- orthorhombic ZrCuGe(101) slab (Pnma): r2SCAN meta-GGA surface energy 1.79 J/m²
- monoclinic YSc$_{15}$SnSi$_{15}$O$_{56}$ (C2): r2SCAN meta-GGA magnetic moment 0.00 μB per atom